Computed values

HISS predicts that an O vacancy with added H and NH2 near the interface of SiO2 on Si(001) (model 2) (located in Si, interface 1 at a distance of 0.8 Å) (remark: one site in one model; a metastable level in HSE06; a lower structure may be missing; the same calculation in HSE06 missed its lab check) has a (+2/+1) charge transition level above the Si VBM of 0.38 eV and a (+1/0) charge transition level above the Si VBM of 0.38 eV.

HSE06 predicts that interstitial O near the interfaces of the HfO2/SiO2/Si(110) structure (3.5 Å into the amorphous HfO2 from interface 3, the second interface of SiO2 with HfO2, bonded to 1 Hf + 1 Si at charge 0, bonded to 2 Hf + 1 Si at charge -2) (remark: one site in one model; one charge is only metastable; the defect moves or rebonds away from this site; its depth differs with its charge; this method missed its lab check) has a (0/-2) charge transition level above the Si VBM of -0.03 eV, a trap level depth Ec − Et for the 0/-2 transition, relative to Ec of silicon of 1.15 eV, a Fermi level above the amorphous HfO2 VBM at which charge states 0 and -2 have equal formation energy of 2.56 eV, an EC − Et (0/-2, a-HfO2) of 3.00 eV, a Fermi level above the amorphous SiO2 VBM at which charge states 0 and -2 have equal formation energy of 3.21 eV and an EC − Et (0/-2, a-SiO2) of 4.26 eV.

HSE06 gives a Si vacancy near the HfO2/Si(001) interface (3.0 Å into the Si from interface 2, the lower (001) face of Si against HfO2, at a site bonded to 4 Si) (remark: one site in one model; one charge is only metastable; this method missed its lab check) a (-1/-2) charge transition level above the Si VBM of 1.26 eV, a trap level depth Ec − Et for the -1/-2 transition, relative to Ec of silicon of -0.13 eV, a Fermi level above the amorphous HfO2 VBM at which charge states -1 and -2 have equal formation energy of 4.09 eV and an EC − Et (-1/-2, a-HfO2) of 1.46 eV.

r²SCAN gives a Si vacancy near the Si4O5N2/Si(001) interface (located in Si, interface 1 at a distance of 3.4 Å) (remark: one site in one model; one charge is only metastable; a nearby site is lower; a lower state of another sort isn't counted; the same calculation in HSE06 missed its lab check) a (+2/+1) charge transition level above the Si VBM of -0.25 eV and a (-1/-2) charge transition level above the Si VBM of 0.82 eV.

TASK gives a Si dangling bond (backed by three Si, a centre of the Pb family) with N in place of the Si near the interface of Si2N2O on Si(001) (0.9 Å into the Si from interface 1) (remark: one site in one model; the defect moves or rebonds away from this site; the same calculation in HSE06 missed its lab check) a (+2/0) charge transition level above the Si VBM of 0.07 eV.

r²SCAN predicts that a substitutional S at the N dangling-bond site (two Si back-bonds) close to the interface of Si3N4 and Si(001) (0.4 Å from interface 1 on the amorphous Si3N4 side) (remark: one site in one model; one charge is only metastable; its depth differs with its charge; the same calculation in HSE06 missed its lab check) has a (+2/0) charge transition level above the Si VBM of -1.21 eV and a (+1/0) charge transition level above the Si VBM of -1.94 eV.

TASK predicts that interstitial H near the interfaces of the ZrO2/SiO2/Si(001) structure (0.7 Å into the amorphous SiO2 from interface 1, the upper (001) face of Si against SiO2, bonded to 2 Si at charge +1, bonded to 1 Zr at charge -1) (remark: one site in one model; one charge is only metastable; its depth differs with its charge; the same calculation in HSE06 missed its lab check) has a (+1/-1) charge transition level above the Si VBM of -0.26 eV.

HISS gives an O vacancy near the interface in Hf0.5Zr0.5O2/SiO2/Si(001) (1.7 Å from interface 2 (first SiO2/Hf0.5Zr0.5O2 interface), on the a-Hf0.5Zr0.5O2 side, 3 Hf in the site's coordination shell) (remark: one site in one model; a metastable level in HSE06; not converged with the cell's size; a lower structure may be missing; the same calculation in HSE06 missed its lab check) a (+2/+1) charge transition level above the Si VBM of 0.90 eV.